First-principles data

Calculations on a phosphorus interstitial defect (P_i) in Mo3Si (trimolybdenum silicide) (space group Pm-3n) (a further low-energy site, P surrounded by 1 Si and 5 Mo, offset 1.42 Å from the closest undisplaced Si position) with DFT (r2SCAN) yield a shortest P-Si distance of 2.07 Å and a shortest P-Mo distance of 2.16 Å.